[optB88-vdW//rev-vdW-DF2] SiF overlayer on NiSi(111) with both Ni and Si exposed, 1.16 nm² cell (remark: not checked against measurements; at best metastable in rev-vdW-DF2; lies above a mixture of thinner and denser layers in rev-vdW-DF2): ΔEf per adsorbate at θ = 12.1 nm⁻² (ref. HF(g), SiH₄(g), H₂(g)) = -1.19 eV
[RPBE-D3//r2SCAN+rVV10] Zr(NMe2)4 adsorbed on chlorinated monoclinic HfO2(-111), with 2.3 terminal Cl and 6.9 bridging Cl per nm², coverage 0.76 per nm², intact (remark: not checked against measurements): adsorption energy (negative if bound) = -0.77 eV
[r²SCAN] ZnS (zinc sulfide) (P6₃mc), (0001) I1 intrinsic stacking fault, repeated every 47 Å (remark: not checked against measurements; a shift away from the gap comes only from the repetition): calculated BGN = 0.006 eV, VBM shift relative to the perfect crystal = -0.001 eV, conduction band offset relative to the perfect crystal (positive upward) = -0.007 eV
[rev-vdW-DF2 with HSE06 band edges] diamond-cubic Ge (Fd-3m), O on Ge's site, with the pure elements as reservoirs (remark: an unsure finite-size correction; not checked against measurements): formation energy ΔEf with the Fermi level at the center of the bandgap = -0.44 eV, q minimizing the formation energy E_f(q) at EF = Eg/2 above the VBM = -1 e
[transition-state theory on ωB97M-V//r2SCAN+rVV10] amorphous SiO₂ with 4.1×10¹⁴ OH/cm², reaction O-H* + HfCp2Cl2 → O-Hf(C5H5)2Cl* + HCl (HfCp2Cl2 = dichlorobis(cyclopentadienyl)hafnium) at a full inhibitor layer of acetic acid (bound by AcOH + OH* → C2H3O2* + H2O; 3.4 per nm²), less one molecule per cell,, 1.45 nm² cell, gas at 10 Pa (remark: not checked against measurements; an unconfirmed saddle; one patch of a glass that a learned potential made; the separated products may be too high; the slab has a lower form; with estimated vibrations): log10 of the net rate per site in s⁻¹ at 150 °C, ignoring competing reactions = -2.6, log10 of the net rate per site in s⁻¹ at 250 °C, ignoring competing reactions = -2.6, log10 of the net rate per site in s⁻¹ at 350 °C, ignoring competing reactions = -2.5
[LC-ωPBE-D3(BJ)/SMD//B3LYP-D4 with no outer waters] the aqueous equilibrium [In(H2O)6]³⁺ + Cl⁻ ⇌ [InCl(H2O)5]²⁺ + H2O (remark: the same calculation in ωB97M-V/SMD missed its lab check; the method's mean absolute error on like measurements is 8.8 log units): binding constant expressed as log10 K at 25 °C = 14.4
[B2GP-PLYP-D3(BJ)//ωB97X-D3(BJ)] gas-phase dissociative electron attachment e⁻ + Si(OH)3(OMe) → Si(OH)3 + OCH3⁻ (remark: not checked against measurements): reaction threshold energy from thermochemistry at 0 K = 3.80 eV
[HSE06] hexagonal lanthanum oxide (P-3m1), lanthanum-site carbon (C_{La}), in its lowest form at each charge (remark: the same atoms are lower as another defect; not checked against measurements): relaxation volume (charge state -3, electron reservoir at the VBM) = 24.2 Å^3, defect relaxation volume in charge state -3 at EF = E_CBM = 21.7 Å^3
[LAK with a full core hole on r2SCAN geometries] amorphous InGaZnO4, O atom (neighbours Zn at 1.94 Å (which has 5 O), Zn at 2.06 Å (4 O), In at 2.08 Å (5 O), In at 2.17 Å (5 O)), defect-free, quenched sample 1, 1 eV broadening, energy scale calibrated to ZnO's measured peak (remark: not checked against measurements; a learned potential made the glass): O K-edge XAS peak cross-section (1st of 3 peaks) = 0.86 Mb, absolute height of the 2nd of 3 peaks in the oxygen K-edge absorption spectrum = 0.75 Mb, O K-edge XANES intensity at the top of peak 3 of 3 (as a cross section) = 0.73 Mb
[rev-vdW-DF2] bare Ir(111) surface, ordered monolayer of the thiol C8H18S (R-SH → RS* + ½ H2, R = octyl) (remark: this kind of calculation missed its lab check): surface coverage that minimizes the energy per molecule (out of 3.93, 4.49 and 5.24) = 3.93 molecules/nm²
[HSE06] GaAl₃P₄ (P-43m), phosphorus-site bismuth (Bi_{P}), an ordered alloy: ZPL energy for electron capture by the +1 charge state = 2.12 eV, Franck–Condon relaxation energy on electron trapping by the +1 charge state = 0.33 eV, mean phonon energy of the q → q − 1 electron-capture transition with q = +1 = 31 meV, HR factor S, lower limit (e⁻ capture, charge state +1) = 10.6, classical activation energy for non-radiative electron capture by a centre of charge +1 = 2.38 eV, Eem (radiative e⁻ capture, initial charge +1) = 1.79 eV
[transition-state theory on optB88-vdW//r2SCAN+rVV10] amorphous Al₂O₃ with 7.2×10¹⁴ OH/cm², reaction O-H* + WCl5 → O-WCl4* + HCl at a full inhibitor layer of acetic acid (bound by AcOH + OH* → C2H3O2* + H2O; 5.4 per nm²), less one molecule per cell,, 1.11 nm² cell, gas at 10 Pa (remark: not checked against measurements; from a constrained structure, not a true saddle; one patch of a glass that a learned potential made; the reference layer relaxed to a lower form; the slab has a lower form; with estimated vibrations): Arrhenius activation energy of the reaction from the adsorbed state at 400 °C = 3.04 eV, decadic logarithm of the rate coefficient in s⁻¹ for reaction out of the adsorbed state at 400 °C = -8.9, log10 of the reactive sticking coefficient at 400 °C = -15.6
[detailed balance with unit sticking on r2SCAN+rVV10//rev-vdW-DF2] AlH(CH₃)Cl on Al-terminated Al₃Ta(110) (remark: the same calculation in rev-vdW-DF2 missed its lab check on binding energies): log10 of the rate constant for desorption in s⁻¹ at 200 °C = -5.2, log10 of the rate constant for desorption in s⁻¹ at 300 °C = -1.2, log10 of the rate constant for desorption in s⁻¹ at 400 °C = 1.5
[HSE06] 4H-silicon carbide (P6₃mc), carbon-site chlorine complexed with hydrogen at an interstitial site (Cl_{C}–Hᵢ), 4H polytype, charge -1, spin 1/2, on the hexagonal site of C, about C1 symmetry, nucleus: C with 4 Si at 1.87 to 1.89 Å, 4.39 Å from the atom with the most spin: principal ¹³C hyperfine coupling constant of smallest magnitude = 22.1 MHz, ¹³C hyperfine tensor eigenvalue with the second-largest absolute value = 22.1 MHz, largest-magnitude principal value of the ¹³C hyperfine tensor = 26.2 MHz, core-polarization contribution to the ¹³C isotropic hyperfine coupling constant = -0.89 MHz
[r2SCAN+rVV10] m-ZrO₂(-111) hydroxylated with 4.5 bridging OH nm⁻², reaction O-H* + MoO2Cl2 → O-MoO2Cl* + HCl at a full inhibitor layer of trimethoxy(propyl)silane (bound by Si(nPr)(OMe)3 + H* → SiC5H13O2* + CH4O; 2.3 per nm²), less one molecule per cell,, 1.33 nm² cell (remark: an unconfirmed saddle): Bader partial charge on the reacting O atom in the transition-state structure = -1.19 e, Bader partial charge on the reacting H atom in the transition-state structure = 0.61 e, Bader partial charge on the reacting Mo atom in the transition-state structure = 2.65 e, Bader partial charge on the reacting Cl atom in the transition-state structure = -0.70 e
[ωB97M-V/SMD//B3LYP-D4 with 12 explicit outer waters] the aqueous half-reaction [Fe(NH3)3(H2O)3]³⁺ + e⁻ ⇌ [Fe(NH3)3(H2O)3]²⁺ (remark: the method's mean absolute error on like measurements is 0.19 V): standard reduction potential E° versus the standard hydrogen electrode = 1.00 V